## La-Mg compound LaMg3 in Fm-3m, geometry optimized at the r²SCAN level
r²SCAN+SOC + Boltzmann transport with a constant mean free path results
remark: not checked against measurements
transverse orbital magnetoresistance Δρ/ρ (averaged over three axes, with field times mean free path at 100 T nm): 0.45 %
transverse orbital magnetoresistance Δρ/ρ (averaged over three axes, with field times mean free path at 1000 T nm): 22 %
longitudinal orbital magnetoresistance Δρ/ρ (averaged over three axes, with field times mean free path at 100 T nm): 0.50 %
longitudinal orbital magnetoresistance Δρ/ρ (averaged over three axes, with field times mean free path at 1000 T nm): 24 %

## iPrOH adsorbed on fluorinated monoclinic HfO2(-111), with 18.3 F per nm², adsorbed as the whole molecule, 0.76 per square nanometre
rev-vdW-DF2//r²SCAN+rVV10 results
remark: not checked against measurements; the surface is metastable, as it has a lower form; a bond of the surface opens
adsorption energy (negative if bound): -1.30 eV